{"formula": "PbHgS2", "sg": "P-4m2", "xc": "GW (G₀W₀@PBE)", "calculated energy band gap [eV]": 1.12}
{"formula": "ScGaO3", "sg": "P6_3/mmc", "case": "biaxial ε_∥ = +1.2%, (11-20) plane", "xc": "rev-vdW-DF2", "calculated energy band gap [eV]": 2.79}
{"formula": "RhCu3", "sg": "Cmmm", "case": "biaxial ε_∥ = +0.75%, (001) plane", "xc": "DFT (PBEsol)", "calculated energy band gap [eV]": 0.00}
{"formula": "α-disodium disulfide", "xc": "DFT (r2SCAN)", "calculated energy band gap [eV]": 1.19}
{"formula": "W2MoSi4Ge2", "sg": "C2", "case": "-3.6% biaxial strain in the (001) plane, other dimensions held", "xc": "LAK", "calculated energy band gap [eV]": 0.19}
{"formula": "Fe2P-type barium dichloride", "xc": "LAK", "calculated energy band gap [eV]": 5.12}
{"formula": "LaLuO3", "sg": "P3m1", "case": "+4.5% shear strain between [0001] and [1-100]", "xc": "DFT (PBE)", "calculated energy band gap [eV]": 4.15, "experiment": "unstrained LaLuO3 (perovskite, Pnma): optical gap 5.6 eV"}
{"formula": "ditantalum pentoxide", "sg": "Cmmm", "case": "biaxial ε_∥ = -1%, (010) plane", "xc": "HSE06@PBE", "calculated energy band gap [eV]": 4.09, "experiment": "unstrained Ta2O5 (phase not stated): band gap 3.9 eV"}